Relaxed structures from a DFT study of a P vacancy near the interface of pseudomorphic In0.5Ga0.5As on InP(001)

They can include metastable forms and reference structures, such as a clean host or a free molecule. Learned potentials proposed many of the starting structures, and made any amorphous part.

A periodic cell (As56Ga24In72P39, charge -2, net moment 1 μB), relaxed in r2SCAN:
191
Lattice="11.8138 0 0 0 11.8138 0 0 0 35.5036" pbc="T T T"
As 4.37 1.569 0.739
As 10.285 1.565 0.739
As 1.528 4.315 0.723
As 7.445 4.335 0.736
As 4.364 7.472 0.742
As 10.293 7.477 0.744
As 7.438 10.235 0.734
As 1.542 10.254 0.726
Ga 8.861 2.95 2.206
Ga 2.952 2.954 2.206
In 0.007 5.893 2.165
In 5.908 5.906 2.167
Ga 2.949 8.864 2.205
Ga 8.861 8.856 2.207
In 0.003 11.807 2.169
In 5.908 11.81 2.165
As 1.602 1.456 3.667
As 7.508 1.455 3.666
As 4.305 4.449 3.666
As 10.212 4.446 3.666
As 1.601 7.361 3.665
As 7.508 7.362 3.667
As 4.305 10.355 3.666
As 10.212 10.353 3.667
Ga 2.954 0 5.144
In 0 2.951 5.116
In 5.906 2.951 5.114
Ga 2.954 5.907 5.144
Ga 8.861 5.905 5.144
In 5.906 8.859 5.115
In 11.812 8.855 5.114
Ga 8.86 11.812 5.144
As 4.318 1.478 6.607
As 10.225 1.477 6.607
As 1.588 4.428 6.606
As 7.494 4.427 6.606
As 4.319 7.385 6.607
As 10.224 7.384 6.608
As 1.587 10.333 6.604
As 7.495 10.334 6.607
In 0 -0.001 8.083
In 5.907 0 8.084
Ga 2.952 2.953 8.068
Ga 8.86 2.953 8.068
In 0 5.906 8.085
In 5.907 5.906 8.084
Ga 2.953 8.861 8.068
Ga 8.859 8.86 8.068
As 1.595 1.485 9.548
As 7.502 1.485 9.547
As 4.309 4.423 9.547
As 10.217 4.423 9.548
As 1.595 7.392 9.548
As 7.501 7.392 9.548
As 4.31 10.33 9.548
As 10.217 10.33 9.547
Ga 2.952 0.001 11.011
Ga 8.86 0.001 11.011
In -0.001 2.955 11.032
In 5.906 2.954 11.03
Ga 2.952 5.908 11.011
Ga 8.859 5.908 11.011
In 0 8.862 11.031
In 5.906 8.862 11.031
As 4.317 1.461 12.488
As 10.223 1.461 12.488
As 7.494 4.449 12.488
As 1.586 4.451 12.491
As 4.317 7.368 12.488
As 10.223 7.369 12.488
As 1.588 10.355 12.49
As 7.494 10.357 12.489
Ga 2.952 2.955 13.934
Ga 8.858 2.955 13.934
Ga 2.953 8.86 13.935
Ga 8.859 8.863 13.935
In 5.905 0.003 14.001
In 11.812 0.003 13.999
In 5.905 5.908 14
In 11.811 5.913 14.001
As 1.6 1.515 15.428
As 7.506 1.516 15.43
As 4.303 4.397 15.429
As 10.209 4.399 15.427
As 1.599 7.424 15.431
As 7.507 7.422 15.428
As 4.303 10.304 15.429
As 10.211 10.306 15.429
Ga 2.95 0.001 16.871
Ga 8.859 0.004 16.871
In 0 2.961 16.948
Ga 2.946 5.904 16.872
Ga 8.858 5.911 16.87
In 5.905 2.958 16.953
In 0.004 8.875 16.954
In 5.906 8.863 16.95
As 4.358 1.376 18.357
As 10.272 1.382 18.356
As 1.548 4.524 18.367
As 7.445 4.542 18.361
As 4.349 7.29 18.351
As 10.281 7.28 18.35
As 7.452 10.442 18.359
As 1.536 10.461 18.372
In 8.866 2.963 19.932
In 2.94 8.862 19.941
In 8.879 8.864 19.927
In 0.007 0.042 20.012
In 2.942 2.929 19.959
In 0.009 5.914 19.988
In 5.884 5.913 19.98
In 5.897 11.811 19.982
P 7.374 1.505 21.409
P 4.417 4.407 21.424
P 10.36 4.404 21.424
P 1.468 7.411 21.436
P 7.373 7.415 21.39
P 4.417 10.326 21.425
P 10.361 10.323 21.42
P 1.468 1.514 21.502
In 8.874 0.016 22.884
In 5.891 2.946 22.927
In 2.939 5.898 22.937
In 8.855 5.911 22.869
In 5.905 8.867 22.915
In 0.031 3.043 23.029
In 0.013 8.882 22.971
In 2.916 11.747 22.983
P 7.42 4.402 24.348
P 4.473 7.354 24.341
P 10.28 7.405 24.333
P 7.358 10.39 24.347
P 10.371 1.449 24.377
P 4.383 1.5 24.381
P 1.402 4.617 24.528
P 1.563 10.186 24.513
In 5.932 5.874 25.816
In 8.834 8.899 25.811
In 0.035 11.748 25.847
In 5.864 0.013 25.857
In 8.9 2.944 25.855
In 2.92 3.029 25.856
In 0.012 6.345 26.142
In 2.914 8.433 26.139
P 1.477 1.476 27.301
P 7.384 1.476 27.303
P 4.391 4.51 27.326
P 10.354 4.474 27.27
P 7.386 7.384 27.296
P 4.418 10.288 27.266
P 10.383 10.261 27.318
In 2.903 6.385 28.49
In 0.04 8.369 28.465
In 0.034 3.029 28.749
In 5.854 2.958 28.749
In 2.925 11.732 28.744
In 8.915 11.806 28.749
In 8.835 5.862 28.774
In 5.936 8.902 28.771
P 1.573 4.59 30.083
P 1.397 10.141 30.068
P 4.382 1.458 30.213
P 10.379 1.5 30.215
P 7.423 10.363 30.249
P 7.361 4.38 30.251
P 4.486 7.425 30.265
P 10.284 7.351 30.26
In 2.919 3.021 31.619
In 0.018 5.881 31.632
In 0.035 11.725 31.572
In 5.895 0.013 31.67
In 8.878 2.931 31.712
In 5.912 5.899 31.69
In 2.939 8.875 31.667
In 8.862 8.858 31.728
P 1.471 1.441 33.095
P 7.378 1.449 33.188
P 4.42 4.442 33.174
P 10.362 4.442 33.175
P 1.471 7.357 33.164
P 7.381 7.354 33.205
P 4.422 10.363 33.172
P 10.363 10.363 33.173
In 2.947 0.026 34.641
In 0.008 2.912 34.588
In 5.9 2.955 34.619
In 0.012 8.854 34.614
In 5.889 8.857 34.618
In 2.943 5.906 34.663
In 8.882 5.9 34.674
In 8.87 11.805 34.67

A periodic cell (As56Ga24In72P39, charge -1), relaxed in r2SCAN:
191
Lattice="11.8138 0 0 0 11.8138 0 0 0 35.5036" pbc="T T T"
As 4.375 1.581 0.763
As 10.276 1.565 0.764
As 1.536 4.34 0.752
As 7.43 4.335 0.764
As 4.37 7.476 0.752
As 10.28 7.485 0.753
As 1.527 10.244 0.753
As 7.446 10.248 0.763
In 5.906 0.003 2.191
Ga 2.953 2.962 2.231
Ga 8.858 2.955 2.23
In 0.002 5.912 2.184
In 5.9 5.91 2.194
Ga 2.949 8.859 2.222
Ga 8.865 8.864 2.231
In 11.813 11.811 2.195
As 1.601 1.461 3.679
As 7.508 1.46 3.684
As 4.302 4.453 3.687
As 10.213 4.453 3.676
As 1.601 7.367 3.682
As 7.508 7.368 3.679
As 4.302 10.356 3.675
As 10.213 10.356 3.688
In -0.001 2.957 5.127
In 5.906 2.956 5.131
In 0.001 8.861 5.133
In 5.905 8.863 5.126
Ga 2.953 0.002 5.155
Ga 8.86 0.002 5.16
Ga 2.951 5.911 5.161
Ga 8.86 5.909 5.155
As 4.318 1.478 6.614
As 10.226 1.482 6.614
As 1.586 4.43 6.615
As 7.496 4.431 6.613
As 4.318 7.389 6.614
As 10.225 7.385 6.615
As 1.59 10.338 6.615
As 7.493 10.337 6.614
In 0 0.003 8.088
In 5.906 0.001 8.09
Ga 2.952 2.954 8.072
Ga 8.86 2.955 8.073
In 5.907 5.909 8.088
In 11.812 5.907 8.091
Ga 2.954 8.863 8.074
Ga 8.859 8.861 8.072
As 1.596 1.485 9.549
As 7.503 1.485 9.548
As 4.311 4.423 9.546
As 1.597 7.392 9.548
As 7.503 7.392 9.549
As 10.217 10.331 9.546
As 10.217 4.423 9.55
As 4.311 10.33 9.55
Ga 2.953 0.001 11.008
Ga 8.861 0 11.006
In 0 2.953 11.028
In 5.907 2.954 11.025
Ga 2.954 5.906 11.005
Ga 8.86 5.908 11.008
In -0.001 8.862 11.024
In 5.907 8.86 11.028
As 4.319 1.461 12.483
As 10.226 1.458 12.483
As 1.591 4.447 12.482
As 7.495 4.447 12.482
As 4.318 7.365 12.482
As 10.226 7.368 12.482
As 1.587 10.353 12.482
As 7.497 10.354 12.483
Ga 2.954 2.953 13.924
Ga 8.86 2.953 13.92
Ga 2.951 8.858 13.92
Ga 8.861 8.86 13.923
In 5.907 0 13.985
In 0.003 5.909 13.984
In 5.906 5.905 13.989
In 0 11.812 13.988
As 1.603 1.51 15.416
As 7.509 1.511 15.414
As 4.304 4.396 15.42
As 10.215 4.398 15.409
As 1.602 7.417 15.419
As 7.51 7.417 15.416
As 4.303 10.299 15.41
As 10.214 10.3 15.419
Ga 8.86 0 16.849
Ga 8.866 5.905 16.846
Ga 2.954 11.807 16.847
In 0 2.958 16.923
In 5.908 2.951 16.928
Ga 2.953 5.907 16.857
In 0.002 8.858 16.935
In 5.902 8.858 16.923
As 4.367 1.364 18.333
As 10.269 1.382 18.332
As 1.54 4.531 18.344
As 7.46 4.529 18.333
As 4.364 7.283 18.345
As 10.272 7.276 18.344
As 1.547 10.438 18.345
As 7.441 10.441 18.331
In 0.002 0.015 19.948
In 2.952 2.938 19.896
In 8.861 2.952 19.913
In 5.922 5.907 19.948
In 2.955 8.86 19.922
In 8.846 8.858 19.896
In 11.812 5.903 19.971
In 5.907 11.811 19.962
P 1.469 1.503 21.407
P 7.377 1.498 21.411
P 4.475 4.367 21.367
P 10.337 4.399 21.418
P 1.47 7.405 21.407
P 7.377 7.407 21.406
P 4.443 10.319 21.418
P 10.307 10.349 21.367
In 2.997 5.862 22.815
In 2.957 0.009 22.89
In 8.849 0.01 22.901
In 5.919 2.94 22.94
In 11.808 2.946 22.936
In 8.851 5.901 22.892
In 5.916 8.865 22.932
In 11.77 8.902 22.857
P 1.512 4.44 24.322
P 4.426 7.343 24.317
P 10.331 7.403 24.322
P 1.453 10.346 24.318
P 4.418 1.48 24.397
P 10.336 1.457 24.399
P 7.377 4.443 24.398
P 7.4 10.339 24.398
In 0.384 6.296 25.733
In 2.572 8.481 25.724
In 2.954 3.006 25.872
In 8.933 3.026 25.873
In 5.852 5.904 25.872
In 8.913 8.861 25.871
In 5.834 11.742 25.872
In 11.812 11.758 25.872
P 10.531 4.624 27.189
P 4.239 10.145 27.187
P 1.474 1.476 27.3
P 7.381 1.477 27.297
P 7.38 7.383 27.3
P 4.249 4.611 27.402
P 10.52 10.153 27.401
In 0.001 3.02 28.725
In 5.841 3.017 28.736
In 8.924 5.909 28.726
In 5.84 8.859 28.725
In 2.95 11.748 28.725
In 8.924 11.748 28.736
In 2.587 6.267 28.857
In 0.361 8.489 28.851
P 4.414 1.466 30.197
P 10.338 1.503 30.196
P 7.405 4.431 30.196
P 7.369 10.321 30.197
P 1.462 4.426 30.279
P 4.419 7.412 30.278
P 10.332 7.375 30.276
P 1.498 10.323 30.274
In 5.914 0.01 31.662
In 11.805 0.013 31.668
In 2.957 2.938 31.712
In 8.85 2.946 31.701
In 5.919 5.901 31.67
In 11.772 5.869 31.74
In 8.843 8.867 31.711
In 2.991 8.902 31.78
P 1.467 1.451 33.195
P 7.376 1.456 33.185
P 4.443 4.446 33.178
P 10.307 4.421 33.229
P 1.468 7.363 33.191
P 7.374 7.36 33.196
P 4.469 10.397 33.229
P 10.332 10.37 33.178
In 5.907 2.955 34.638
In 11.809 8.866 34.629
In 2.951 0.013 34.708
In 8.859 0.003 34.69
In 0 2.942 34.654
In 2.954 5.907 34.68
In 8.847 5.91 34.708
In 5.917 8.862 34.654

A periodic cell (As56Ga24In72P39, charge -1), relaxed in r2SCAN:
191
Lattice="11.8138 0 0 0 11.8138 0 0 0 35.5036" pbc="T T T"
As 4.366 1.564 0.723
As 10.287 1.577 0.723
As 1.533 4.344 0.734
As 7.441 4.346 0.726
As 4.398 7.489 0.714
As 10.256 7.465 0.712
As 1.532 10.236 0.736
As 7.438 10.236 0.726
In 0.002 0.004 2.166
Ga 2.95 2.95 2.202
Ga 8.862 2.956 2.198
In 5.905 5.91 2.167
In 11.799 5.91 2.161
Ga 2.968 8.86 2.199
Ga 8.861 8.856 2.201
In 5.905 11.812 2.162
As 1.602 7.365 3.649
As 1.602 1.459 3.663
As 7.509 1.459 3.653
As 4.305 4.447 3.657
As 10.21 4.447 3.663
As 7.509 7.366 3.663
As 4.308 10.356 3.663
As 10.212 10.355 3.655
Ga 2.955 0 5.144
Ga 8.86 0 5.138
In 0 2.954 5.116
In 5.908 2.953 5.111
Ga 2.95 5.906 5.136
Ga 8.859 5.907 5.144
In 0.004 8.861 5.108
In 5.908 8.861 5.117
As 4.32 1.48 6.603
As 10.224 1.477 6.603
As 1.588 4.43 6.603
As 7.494 4.429 6.604
As 4.316 7.384 6.6
As 10.228 7.387 6.601
As 1.588 10.336 6.603
As 7.496 10.338 6.603
In 0 0 8.084
In 5.907 0.001 8.084
Ga 2.954 2.955 8.067
Ga 8.86 2.954 8.067
In 0 5.909 8.083
In 5.905 5.908 8.083
Ga 2.953 8.86 8.066
Ga 8.862 8.861 8.066
As 1.596 1.486 9.547
As 7.503 1.486 9.548
As 4.311 4.424 9.549
As 10.218 4.424 9.546
As 1.596 7.393 9.548
As 7.503 7.393 9.547
As 4.311 10.33 9.546
As 10.218 10.33 9.549
Ga 2.954 0.001 11.011
Ga 8.86 0.002 11.012
In -0.001 2.955 11.031
In 5.907 2.955 11.031
Ga 2.953 5.909 11.013
Ga 8.861 5.908 11.012
In 0 8.861 11.032
In 5.905 8.861 11.032
As 4.319 1.461 12.492
As 10.224 1.463 12.493
As 1.588 4.449 12.492
As 7.496 4.448 12.492
As 4.316 7.37 12.495
As 10.227 7.367 12.494
As 1.588 10.356 12.492
As 7.494 10.356 12.492
Ga 2.954 2.956 13.936
Ga 8.86 2.956 13.94
Ga 2.95 8.864 13.941
Ga 8.859 8.862 13.935
In -0.001 0.002 14
In 5.908 0.003 14.004
In 0.004 5.909 14.006
In 5.907 5.909 13.999
As 1.601 1.514 15.432
As 7.508 1.514 15.441
As 4.307 4.397 15.433
As 10.212 4.399 15.439
As 1.602 7.422 15.445
As 7.508 7.42 15.433
As 4.304 10.307 15.437
As 10.21 10.307 15.433
Ga 2.95 0.005 16.875
Ga 8.861 0 16.88
Ga 2.965 5.911 16.879
Ga 8.86 5.913 16.876
In 0.001 2.953 16.952
In 5.905 2.958 16.957
In 5.904 8.86 16.951
In 11.799 8.861 16.957
As 4.355 1.385 18.372
As 10.275 1.371 18.372
As 1.539 4.545 18.358
As 7.448 4.542 18.369
As 4.386 7.274 18.381
As 10.246 7.295 18.382
As 1.543 10.434 18.36
As 7.449 10.433 18.37
In 2.951 2.981 19.94
In 8.867 2.966 19.931
In 2.949 8.848 19.93
In 0.004 5.927 19.981
In 5.945 5.922 20.028
In 8.82 8.852 19.981
In 0 11.795 19.99
In 5.9 11.809 19.979
P 1.467 1.507 21.413
P 7.376 1.504 21.41
P 4.428 4.444 21.446
P 10.34 4.437 21.426
P 1.47 7.412 21.441
P 4.441 10.291 21.422
P 10.35 10.284 21.446
P 7.377 7.409 21.548
In 5.919 2.976 22.914
In 11.809 2.973 22.913
In 2.956 11.805 22.864
In 8.846 11.797 22.872
In 2.954 5.942 22.953
In 8.964 5.94 23.007
In 5.801 8.834 23.042
In 11.811 8.833 22.993
P 4.471 1.429 24.328
P 10.282 1.514 24.329
P 1.5 4.404 24.373
P 7.361 4.489 24.376
P 7.415 10.299 24.373
P 1.464 10.392 24.363
P 10.542 7.279 24.578
P 4.215 7.478 24.574
In 11.773 0.06 25.792
In 2.991 2.897 25.792
In 8.828 2.984 25.835
In 5.843 5.954 25.845
In 8.921 8.818 25.842
In 5.938 11.789 25.834
In 0.367 5.815 26.23
In 2.591 8.967 26.211
P 1.474 1.477 27.297
P 7.382 1.478 27.299
P 4.412 4.408 27.277
P 10.332 4.389 27.316
P 7.381 7.385 27.302
P 4.439 10.384 27.315
P 10.358 10.36 27.275
In 2.554 5.815 28.401
In 0.409 8.946 28.379
In 3 0.06 28.798
In 11.765 2.896 28.797
In 5.925 2.99 28.765
In 8.93 5.951 28.761
In 5.836 8.819 28.758
In 8.842 11.777 28.764
P 4.209 7.285 30.024
P 10.551 7.5 30.018
P 1.451 4.375 30.237
P 7.41 4.473 30.22
P 7.366 10.28 30.218
P 1.511 10.37 30.229
P 10.284 1.442 30.267
P 4.471 1.528 30.268
In 5.801 5.934 31.561
In 11.807 5.941 31.609
In 2.958 8.825 31.65
In 8.966 8.832 31.595
In 2.958 2.968 31.735
In 8.841 2.974 31.724
In 5.924 11.794 31.684
In 11.808 11.796 31.688
P 7.378 7.362 33.049
P 10.348 4.484 33.149
P 1.469 1.451 33.182
P 7.377 1.453 33.188
P 4.44 4.48 33.177
P 1.47 7.359 33.159
P 4.43 10.329 33.15
P 10.341 10.333 33.174
In -0.001 2.975 34.608
In 5.902 2.962 34.622
In 8.821 5.917 34.62
In 0.005 8.844 34.621
In 5.946 8.85 34.57
In 2.948 5.923 34.675
In 2.953 11.791 34.661
In 8.866 11.804 34.672

A periodic cell (As56Ga24In72P39, net moment 1 μB), relaxed in r2SCAN:
191
Lattice="11.8138 0 0 0 11.8138 0 0 0 35.5036" pbc="T T T"
As 4.366 1.57 0.737
As 10.286 1.569 0.737
As 1.523 4.32 0.729
As 7.441 4.343 0.735
As 4.374 7.479 0.741
As 10.278 7.475 0.74
As 7.435 10.238 0.735
As 1.539 10.261 0.73
In 0.001 0 2.184
Ga 2.949 2.954 2.216
Ga 8.861 2.956 2.212
In 5.908 5.909 2.183
In 11.811 5.897 2.176
Ga 2.954 8.871 2.212
Ga 8.857 8.858 2.217
In 5.904 11.813 2.177
As 1.601 1.46 3.67
As 7.508 1.46 3.661
As 4.303 4.448 3.664
As 10.21 4.446 3.669
As 1.601 7.367 3.656
As 7.508 7.367 3.671
As 4.305 10.357 3.67
As 10.21 10.354 3.665
Ga 8.859 0.001 5.147
In -0.001 2.954 5.125
In 5.906 2.954 5.12
Ga 2.952 5.91 5.145
In 0 8.858 5.119
In 5.906 8.862 5.126
Ga 2.953 0.002 5.152
Ga 8.86 5.907 5.152
As 4.319 1.479 6.607
As 10.224 1.477 6.606
As 1.589 4.432 6.605
As 7.494 4.429 6.606
As 4.317 7.385 6.606
As 10.226 7.385 6.607
As 1.587 10.335 6.605
As 7.496 10.338 6.607
In 0 0 8.087
In 5.907 0.001 8.087
Ga 2.953 2.955 8.069
Ga 8.86 2.954 8.069
In 0 5.908 8.087
In 5.906 5.907 8.087
Ga 2.953 8.861 8.069
Ga 8.861 8.862 8.07
As 1.596 1.485 9.547
As 7.503 1.485 9.548
As 4.311 4.423 9.548
As 10.218 4.423 9.547
As 1.597 7.392 9.548
As 7.503 7.392 9.547
As 4.311 10.329 9.546
As 10.218 10.33 9.548
Ga 2.954 0 11.009
Ga 8.86 0.001 11.009
In 0 2.955 11.029
In 5.907 2.954 11.028
Ga 2.953 5.908 11.01
Ga 8.861 5.907 11.009
In 0.001 8.861 11.029
In 5.907 8.861 11.029
As 4.32 1.46 12.488
As 10.225 1.461 12.489
As 1.588 4.449 12.49
As 7.497 4.446 12.489
As 4.318 7.368 12.489
As 10.226 7.368 12.488
As 1.59 10.352 12.49
As 7.495 10.355 12.489
Ga 2.954 2.953 13.927
Ga 8.861 2.953 13.931
Ga 2.954 8.858 13.933
Ga 8.861 8.861 13.928
In 0.001 0 13.99
In 5.908 0.002 13.995
In 0.001 5.91 13.996
In 5.908 5.907 13.991
As 1.603 1.51 15.425
As 7.51 1.511 15.434
As 4.307 4.395 15.426
As 10.211 4.398 15.429
As 1.603 7.418 15.438
As 7.51 7.418 15.425
As 4.306 10.304 15.431
As 10.212 10.305 15.427
Ga 2.951 0.001 16.861
Ga 8.864 -0.001 16.866
In 0.003 2.954 16.934
In 5.905 2.956 16.941
Ga 2.956 5.898 16.866
Ga 8.859 5.909 16.861
In 0 8.87 16.942
In 5.91 8.86 16.936
As 4.359 1.376 18.358
As 10.278 1.377 18.359
As 1.551 4.516 18.364
As 7.446 4.538 18.36
As 4.365 7.282 18.354
As 10.272 7.283 18.354
As 7.455 10.434 18.36
As 1.537 10.456 18.366
In 2.945 2.929 19.946
In 8.866 2.958 19.913
In 2.945 8.857 19.91
In 8.869 8.858 19.926
In 0.009 0.028 19.995
In 0.009 5.91 19.959
In 5.9 5.91 19.977
In 5.902 11.809 19.963
P 7.376 1.501 21.405
P 4.418 4.413 21.429
P 10.36 4.407 21.414
P 1.469 7.408 21.419
P 7.379 7.407 21.431
P 4.421 10.313 21.414
P 10.363 10.311 21.428
P 1.471 1.503 21.5
In 8.869 0.009 22.861
In 5.898 2.948 22.904
In 2.93 5.905 22.904
In 8.884 5.902 22.877
In 0.02 8.864 22.944
In 5.887 8.866 22.916
In 2.942 11.749 22.943
In 0.012 3.023 22.987
P 7.413 4.414 24.343
P 7.366 10.372 24.343
P 4.398 1.487 24.366
P 10.357 1.453 24.365
P 4.426 7.359 24.378
P 10.333 7.392 24.382
P 1.422 4.577 24.496
P 1.541 10.213 24.491
In 5.888 0.017 25.827
In 8.88 2.94 25.827
In 2.92 2.986 25.828
In 5.941 5.891 25.805
In 8.826 8.879 25.803
In 0.028 11.782 25.828
In 11.803 6.136 26.093
In 2.969 8.644 26.077
P 1.473 1.476 27.3
P 7.383 1.477 27.298
P 10.321 4.433 27.316
P 4.421 4.462 27.273
P 7.382 7.384 27.297
P 4.449 10.338 27.315
P 10.35 10.302 27.275
In 0.015 8.605 28.534
In 2.943 6.141 28.552
In 0.018 2.984 28.767
In 5.877 2.951 28.768
In 8.825 5.88 28.785
In 5.94 8.887 28.781
In 2.929 11.78 28.767
In 8.889 11.812 28.768
P 1.533 4.551 30.11
P 1.424 10.193 30.103
P 4.397 1.473 30.227
P 10.355 1.493 30.229
P 4.424 7.42 30.216
P 10.33 7.366 30.214
P 7.36 4.399 30.252
P 7.415 10.351 30.251
In 0.008 11.745 31.617
In 5.899 0.01 31.692
In 8.864 2.942 31.733
In 2.943 3.017 31.661
In 0.016 5.9 31.663
In 5.881 5.901 31.683
In 2.929 8.867 31.701
In 8.884 8.867 31.723
P 1.469 1.452 33.098
P 7.374 1.453 33.192
P 4.418 4.457 33.185
P 10.355 4.452 33.169
P 1.468 7.36 33.179
P 7.376 7.361 33.162
P 4.419 10.359 33.167
P 10.359 10.358 33.184
In 0.005 2.926 34.604
In 5.899 2.958 34.638
In 0.007 8.856 34.643
In 5.9 8.859 34.622
In 2.945 0.025 34.656
In 2.941 5.912 34.696
In 8.864 5.908 34.674
In 8.864 11.81 34.69

A periodic cell (As56Ga24In72P39, net moment 1 μB), relaxed in r2SCAN:
191
Lattice="11.8138 0 0 0 11.8138 0 0 0 35.5036" pbc="T T T"
As 1.533 4.331 0.749
As 4.372 1.572 0.755
As 10.278 1.562 0.757
As 7.432 4.334 0.757
As 4.374 7.472 0.751
As 10.275 7.477 0.75
As 1.528 10.243 0.751
As 7.442 10.241 0.755
Ga 2.952 2.954 2.232
Ga 8.858 2.951 2.229
In 5.902 5.905 2.198
In 11.812 5.905 2.187
Ga 2.951 8.857 2.224
Ga 8.861 8.859 2.232
In 5.905 11.812 2.192
In 11.812 11.809 2.198
As 1.601 1.458 3.679
As 7.507 1.457 3.678
As 4.301 4.447 3.682
As 10.211 4.447 3.675
As 1.6 7.364 3.675
As 7.507 7.365 3.679
As 4.302 10.352 3.675
As 10.21 10.351 3.682
In 5.906 2.952 5.132
In 11.812 2.953 5.13
In 0 8.857 5.132
In 5.905 8.86 5.13
Ga 8.858 -0.001 5.159
Ga 2.95 5.907 5.159
Ga 8.86 5.906 5.157
Ga 2.952 11.812 5.157
As 4.317 1.476 6.613
As 10.224 1.478 6.612
As 1.586 4.429 6.613
As 7.495 4.429 6.612
As 4.316 7.385 6.612
As 10.224 7.383 6.613
As 1.588 10.335 6.613
As 7.493 10.335 6.613
In -0.001 0 8.089
In 5.905 0 8.091
Ga 2.952 2.953 8.072
Ga 8.86 2.954 8.073
In 5.906 5.907 8.089
In 11.812 5.906 8.091
Ga 2.953 8.861 8.073
Ga 8.859 8.86 8.072
As 1.595 1.485 9.549
As 7.502 1.485 9.548
As 4.31 4.423 9.547
As 10.216 4.422 9.55
As 1.595 7.392 9.548
As 7.502 7.392 9.549
As 4.309 10.329 9.55
As 10.216 10.33 9.547
Ga 2.953 0.001 11.008
Ga 8.86 0.001 11.007
In 0 2.955 11.028
In 5.906 2.954 11.025
Ga 2.953 5.907 11.006
Ga 8.86 5.908 11.008
In -0.001 8.862 11.024
In 5.906 8.861 11.028
As 4.318 1.462 12.484
As 10.224 1.461 12.484
As 1.589 4.449 12.484
As 7.494 4.448 12.484
As 4.316 7.367 12.484
As 10.226 7.37 12.484
As 1.587 10.354 12.484
As 7.495 10.355 12.484
Ga 2.954 2.956 13.922
Ga 8.86 2.955 13.921
Ga 2.951 8.861 13.922
Ga 8.861 8.863 13.922
In -0.001 0.001 13.985
In 5.907 0.003 13.986
In 0.003 5.912 13.985
In 5.906 5.908 13.985
As 1.602 1.512 15.417
As 7.509 1.513 15.42
As 4.305 4.399 15.421
As 10.213 4.401 15.414
As 1.603 7.42 15.426
As 7.509 7.419 15.417
As 4.303 10.305 15.415
As 10.212 10.306 15.421
Ga 2.953 0 16.846
Ga 8.863 5.91 16.846
Ga 8.861 0.003 16.851
In 0.001 2.959 16.92
In 5.907 2.957 16.928
Ga 2.956 5.908 16.856
In -0.001 8.866 16.932
In 5.904 8.862 16.92
As 4.364 1.372 18.34
As 10.272 1.385 18.34
As 1.543 4.531 18.346
As 7.457 4.536 18.341
As 4.37 7.285 18.348
As 10.268 7.284 18.346
As 1.543 10.448 18.348
As 7.444 10.441 18.338
In 2.952 2.945 19.901
In 8.864 2.959 19.907
In 2.954 8.864 19.905
In 8.847 8.862 19.901
In 0.004 0.022 19.956
In 5.907 0.002 19.954
In 0.001 5.911 19.955
In 5.924 5.914 19.955
P 1.47 1.512 21.43
P 7.378 1.503 21.406
P 4.46 4.388 21.384
P 10.345 4.411 21.415
P 1.471 7.41 21.402
P 7.383 7.41 21.43
P 4.439 10.318 21.412
P 10.322 10.339 21.384
In 2.978 5.885 22.826
In 2.961 -0.001 22.884
In 8.854 0.012 22.878
In 5.917 2.949 22.919
In 11.81 2.974 22.939
In 8.876 5.905 22.895
In 5.901 8.87 22.927
In 11.789 8.887 22.867
P 4.411 7.35 24.347
P 1.456 10.335 24.345
P 4.423 1.477 24.377
P 10.335 1.468 24.38
P 7.387 4.444 24.38
P 1.51 4.472 24.364
P 10.361 7.404 24.363
P 7.395 10.346 24.378
In 2.956 2.977 25.848
In 0.277 6.19 25.848
In 2.699 8.611 25.803
In 8.883 8.864 25.847
In 5.858 11.767 25.849
In 11.812 11.793 25.849
In 8.913 3.008 25.851
In 5.884 5.906 25.85
P 10.476 4.568 27.23
P 4.3 10.205 27.224
P 1.475 1.478 27.299
P 7.384 1.478 27.29
P 7.383 7.384 27.299
P 10.443 10.232 27.348
P 4.329 4.533 27.35
In 11.808 2.988 28.741
In 8.895 5.901 28.741
In 5.867 8.861 28.738
In 2.954 11.774 28.738
In 5.873 2.983 28.756
In 2.751 6.089 28.785
In 0.19 8.65 28.772
In 8.891 11.778 28.755
P 4.419 1.467 30.212
P 10.333 1.494 30.212
P 7.4 4.423 30.212
P 4.404 7.407 30.243
P 10.342 7.37 30.249
P 1.498 10.304 30.238
P 7.373 10.323 30.211
P 1.46 4.428 30.253
In 5.91 0.002 31.683
In 2.96 2.944 31.718
In 8.854 2.946 31.724
In 5.904 5.895 31.672
In 11.793 5.886 31.729
In 8.854 8.866 31.715
In 11.803 11.807 31.668
In 2.968 8.875 31.766
P 1.467 1.444 33.177
P 7.375 1.451 33.189
P 4.437 4.447 33.181
P 10.323 4.433 33.212
P 1.468 7.358 33.197
P 7.373 7.357 33.177
P 4.451 10.374 33.209
P 10.337 10.361 33.18
In 0 2.938 34.648
In 5.905 2.951 34.645
In 5.914 8.856 34.649
In 11.809 8.86 34.643
In 2.95 0.005 34.703
In 2.953 5.902 34.696
In 8.847 5.906 34.702
In 8.859 11.811 34.697
